Calculated properties

Sc4CSn2 [I4/mmm], (001) surface, 22.2 Å film / r2SCAN+D3(BJ)-ATM / surface energy per unit area: 0.80 J m⁻²
InAuZr [P6_3mc], (11-20) facet, 11.4 Å thin film / DFT-PBEsol / surface energy per unit area: 1.67 J m⁻²
AuLa2Ge [Fm-3m], (110) facet, 5.3 Å thin film / DFT-PBEsol / surface energy per unit area: 0.83 J m⁻²
Sr2Ca2SbBiO [I4mm], (100) surface, 7.1 Å film / r2SCAN+rVV10 / surface energy per unit area: 1.12 J m⁻²